First-principles data

substrate-free HfO$_{2}$ film 7 cation layers thick, cut parallel to the (100) plane of the tetragonal P42/nmc crystal, Miller indices referred to a 3.6 × 3.6 × 5.2 Å cell, clean surface by LDA on r²SCAN+rVV10 geometries (remark: not checked against measurements) => surface energy (mean of both faces) 1.70 J m⁻², excess energy over the monoclinic bulk crystal (space group P21/c) 673.0 meV per cation, E$_{rel}$ of the parent crystal (reference: bulk monoclinic P21/c) 114.6 meV per cation, abs(E$_{vac}$(top face) − E$_{vac}$(bottom face)) 0.00 eV
a free-standing (-111) film of 5 cation layers cut from monoclinic (P21/c) ZrO2, at -1.5% biaxial strain, bare by one-shot HSE06 on r²SCAN+rVV10 orbitals and geometries (remark: not checked against measurements) => surface energy (mean of both faces, relative to the equally strained crystal) 0.98 J m⁻², total energy minus that of the strain-free bulk P21/c structure 284.1 meV per cation, E$_{bulk}$(parent crystal, same strain) − E$_{bulk}$(monoclinic P21/c, unstrained) 20.9 meV per cation
a free-standing (111) film of 4 cation layers cut from monoclinic (P21/c) Hf0.5Zr0.5O2, Hf and Zr in alternate planes, bare by LDA on r²SCAN+rVV10 geometries (remark: not checked against measurements) => surface energy (mean of both faces) 1.59 J m⁻², excess energy over the monoclinic bulk crystal (space group P21/c) 606.2 meV per cation, abs(E$_{vac}$(top face) − E$_{vac}$(bottom face)) 0.01 eV